Calculated properties

compound & space group & case & method & remark & direct multiphonon capture cross-section at 300 K (electron capture at charge +1) [cm²] \\
\hline
α-quartz silica & P3$_{2}$21, #154 & oxygen–phosphorus defect pair (O$_{\mathrm{i}}$–P$_{\mathrm{Si}}$), total magnetic moment 0 μB for q = +1 and 1 μB for q = 0, metastable configuration at q = 0 & r²SCAN + one-dimensional multiphonon theory with HSE06 coupling & one vibration describes it poorly; from an extrapolated curve; such values missed their lab check badly, and real capture can be far faster & 1.8e-14 \\